Calculated properties

a free-standing (-101) film of 8 cation layers cut from monoclinic (P21/c) ZrO2, with 1 NH3 taken up on each face per 35 Å² cell by r2SCAN+rVV10 (remark: not checked against measurements; sensitive to the arrangement of H) → magnitude of the vacuum-level offset between the two faces 0.01 eV, ΔIP vs. bare film (bulk VBM reference, mean of both surfaces) -1.05 eV